DFT results

Crystal  Space group  System  Functional  Remark  Result
an isolated pair of neutral Zr and Bi atoms  -  lowest electronic state found, head-on collision, by centre-of-mass energy  scalar-relativistic MP2  not checked against measurements; lacks spin-orbit coupling, which matters here  turning-point distance for a collision energy of 30 eV 1.583 Å; turning-point distance for a collision energy of 100 eV 1.274 Å
gas-phase ion-pair formation e⁻ + PHMe2 → PHMe⁺ + CH3⁻ + e⁻  -  -  PBE0-D3(BJ)//ωB97X-D3(BJ)  not checked against measurements  thermochemical threshold Eth(0 K) 11.86 eV
otherwise pristine Si(001)-2×1 surface except for one P atom located just underneath the site  -  reaction H* + H* → H2(g) (recombinative desorption) at neighbouring atoms of two dimers in one row (Si-H and Si-H), A = 2.36 nm² per surface cell  r2SCAN+rVV10  a bare dimer is flat rather than buckled in some state; its electronic state is in doubt  zero-point correction to the activation barrier -0.09 eV
BaCu8P4  I4/m  r2SCAN-relaxed structure  HSE06 + Boltzmann transport with a constant relaxation time  the same calculation in r2SCAN missed its lab check on Hall coefficients for a constant mean free path; so anisotropic that a polycrystal's value can lie far from the mean  ordinary RH (B ∥ a, B → 0, 295 K) 3.43 ×10⁻¹⁰ m³/C; ordinary part of the weak-field Hall coefficient at 295 K for H//c (RH < 0 if electron-like) 11.4 ×10⁻¹⁰ m³/C; directional mean of the ordinary Hall coefficient for ωcτ ≪ 1 at 295 K (RH < 0 for electrons) 6.08 ×10⁻¹⁰ m³/C
amorphous In-Ga-Zn oxide (In:Ga:Zn = 2:2:1)  -  O atom (bonded to 1 In and 2 Ga; 2.66 Å from the defect) at interstitial H (charge +1; as a hydroxyl; nearest metals In at 2.3 Å, Ga at 2.6 Å, In at 2.6 Å, In at 2.7 Å and Ga at 2.9 Å)  r²SCAN  such values missed their lab check; a learned potential made the glass  ¹⁷O quadrupolar coupling constant C_Q 5.06 MHz; ηQ 0.73
monoclinic HfO2  P21/c  Ti on Hf's site next to a vacancy of O, charge 0, spin 1, on the O site with 3 Hf at a mean 2.08 Å, about C1 symmetry  PBEsol on HSE06 geometries  -  total spin population on the Hf atoms 0.40 electrons; total spin population on the O atoms 0.39 electrons; total spin population on the Ti atoms 1.21 electrons
zinc-blende gallium(III) phosphide  F-43m  native gallium interstitial, charge +2, spin 1/2, about Td symmetry, nucleus: Ga with 4 P at 2.34 to 2.45 Å, 4.86 Å from the atom with the most spin, mean of 4 alike  PBEsol on HSE06 geometries  -  Voronoi spin population of the atom 0.049 electrons
reaction MoO2Cl2* + SiH3* → MoO2Cl* + SiH3Cl* on Mo/Si-terminated tetragonal MoSi2(110)  -  -  r2SCAN+rVV10//rev-vdW-DF2  the same calculation in rev-vdW-DF2 missed its lab check  E_act vs. separately adsorbed reactants 0.78 eV
HZO (HfZrO4)  Pc  iron dopant on a hafnium site, polar orthorhombic phase, Hf and Zr in alternate (001) planes, charge 0, spin 3, about C1 symmetry, nucleus: Hf with 7 O at 2.02 to 2.31 Å, 4.0 Å from the atom with the most spin  PBEsol on HSE06 geometries  a lower, rearranged state exists; not a gapped ground state in this method  Voronoi spin population of the atom -0.005 electrons
amorphous SiO2 surface with an OH density of 4.1 nm⁻²  -  reaction [C2H3O2]* + MoCl5 → Cl* + [C2H3O2]MoCl4 at a full inhibitor layer of acetic acid (bound by AcOH + OH* → C2H3O2* + H2O; 3.4 per nm²), less one molecule per cell,, surface cell area 1.45 nm², p = 10 Pa  transition-state theory on HSE06-D3(BJ)//r2SCAN+rVV10  not checked against measurements; an unconfirmed saddle; one patch of a glass that a learned potential made; the slab has a lower form; with estimated vibrations  lg(k/s⁻¹) for the reaction starting from the adsorbed state, 400 °C -0.7
Cr-doped rocksalt AlN with 8.33% of the cation sites substituted  -  unstressed, disorder represented by a single Al44Cr4N48 quasirandom cell  GGA-PBEsol  not checked against measurements; an electronic state is unsure  unit-cell dimension a 4.054 Å
interstitial H in amorphous InGaZnO4 of low density (5.24 g/cm³)  -  168-atom sample no. 3  r2SCAN + transition-state theory  a learned potential made the glass; the activation energy is too high, to judge by measurements  activation energy for defect diffusion (charge +1, 100–400 °C) 0.98 eV; log10 of the pre-exponential factor of the diffusion coefficient in cm²/s, q = +1, from 100 to 400 °C -3.1